DFT results

| compound | symmetry | functional | real part of the dielectric function at 633 nm | imaginary part of the dielectric function at 633 nm |
|---|---|---|---|---|
| intermetallic WGaAl4 | P6322 | DFT (r2SCAN) | 22 | 28 |